Calculated properties

Compound	Symmetry	Case	Method	Result
AlGa2N3	#156	under 4 GPa	DFT-PBEsol	hole effective mass (harmonic mean over directions) 0.621 mₑ
NbGaSr3O7	#107	-1% equibiaxial strain in (001)	DFT-PBEsol	elastic strain energy 2.281 meV atom⁻¹; ⟨σ∥⟩ (tension positive) -2.588 GPa